First-principles data

Formula & System & Functional & Remark & Relative energy (references: bulk monoclinic P21/c and free H$_2$O, 0 K) [meV per cation] & E$_{rel}$ of the parent crystal (reference: bulk monoclinic P21/c) [meV per cation] \\
\hline
unsupported 2-cation-layer (100) slab cleaved from ferroelectric o-Hf$_{0.5}$Zr$_{0.5}$O$_2$ (Pca21) & P$_s$ along c, interleaved Hf and Zr atomic layers, double-sided H$_2$O adsorption, 2 per side per 26 Å² cell & one-shot HSE06 on r²SCAN+rVV10 orbitals and geometries & not checked against measurements & 74.2 & 66.1 \\
unsupported 8-cation-layer (100) slab cleaved from ferroelectric o-ZrO$_2$ (Pca21) & polar axis: c, adsorbed H$_2$O: 2 per face, cell area: 26 Å² & LDA on r²SCAN+rVV10 geometries & not checked against measurements & -55.9 & 40.1 \\